Simulation summary

rev-vdW-DF2 predicts that Ir(MeCp) adsorbed on Ir(111) precovered with 3.7 N per nm² (supercell area of 1.61 nm²) has a shortest Ir_ads–Ir_surf distance of 2.69 Å, a d$_{max}$(Ir-C) within the adsorbate of 2.24 Å and a maximum C-C bond length within the adsorbate of 1.49 Å. r²SCAN+rVV10//rev-vdW-DF2 predicts that the reaction Al(CH$_{3}$)$_{3}$* → Al(CH$_{3}$)$_{2}$* + CH$_{3}$* on Al/Rh-terminated RhAl(110) precovered with 5.9 Cl per nm² (supercell area of 1.01 nm²) (remark: this method puts whole depositions too far uphill; the layer rearranges into a higher form than its reference, and a lower one may exist) has a surface reaction energy ΔE, each adsorbate in its own cell of -0.37 eV.